vdW-DF-C09 gives InSb3S2Te4 (space group Pm) (-2% biaxial strain in the (001) plane) a computed Eg of 0.20 eV.